First-principles data

amorphous Si3N4 with 4.3 NH2 and 4.3 NH per nm², etch step (*N)3SiF + HF(g) → (*N)2SiF2 + *NH (HF breaking the Si-N back bond, with a neighbouring group of the surface as the proton's relay), at the Si that starts bonded to F at 1.60, N at 1.73, N at 1.76 and N at 1.78 Å, whose 1.78 Å bond breaks, 1.16 nm² cell by r2SCAN+rVV10 (remark: its edge-sharing tetrahedra may be unusually reactive; one patch of a glass that a learned potential made; one site of one small amorphous model; the surface is metastable, as it has a lower form) -> equilibrium length of the product's new Si-F bond 1.59 Å, shorter of the two new N-H bond lengths in the product 1.01 Å, length of the new N-H bond in the product, longer of two 1.02 Å
α-cristobalite SiO2(101) with 4.9 NH2 per nm², etch step (*O)2SiF2 + HF(g) + HF(g) → (*O)SiF3 + *OH + HF(g) (HF breaking the Si-O back bond, with a second HF as the proton's relay; once the site has reacted with 1 HF), 1.63 nm² cell by r2SCAN+rVV10 (remark: the surface is metastable, as it has a lower form) -> equilibrium length of the product's new Si-F bond 1.57 Å, equilibrium length of the product's new O-H bond 0.97 Å
Si₀.₅Ge₀.₅(100) 2×1 with a single F bonded to each dimer atom, etch step F(g) → F (on its neighbour Si), with none of the surface's bonds parted, though Ge-Si is stretched to 3.0 Å (the first reaction of F• near the Ge-Si back bond of (*Si)2(*SiF)GeF), near the site: one Si atom starts bonded to Si at 2.35, Ge at 2.39, Ge at 2.40, Ge at 2.40 Å, 1.22 nm² cell by r2SCAN+rVV10 (remark: its electronic state is in doubt; one random arrangement of the alloy) -> d_Si-F (new bond, product) 1.64 Å